r²SCAN+D3(BJ) gives Si3C2Ge (P2) (remark: doubtful: the average over energy may be far from the value at the Fermi level itself, and can even change the other way) a N(E) within ~0.4 eV of EF of 0.069 states/eV per atom.